When La5As4Te [Immm] is calculated with r2SCAN+rVV10, the elastic constant (C11) is 123 GPa, the elastic constant (C12) is 21.5 GPa, the elastic constant (C13) is 65.3 GPa, the elastic constant (C22) is 165 GPa, the elastic constant (C23) is 21.5 GPa and the elastic constant (C33) is 122 GPa. When Na3SiH7 [C2/m, no. 12] is calculated with r²SCAN, the mean electron mass is 0.48 m_e. We ran r2SCAN+rVV10 on Fe2TeSe [P4mm, no. 99] and found that its electrons per atom (filled shells, Se 4p) is 4.7 and its band centre from the valence band top (filled shells, Se 4p) is -4.08 eV. We ran r²SCAN on the Fe-Ru-Rh-Ir compound FeRuRh2Ir4 [P4/mmm, no. 123] and found that its log moment slope with log volume is 0.99 and its hydrostatic bulk modulus is 310 GPa.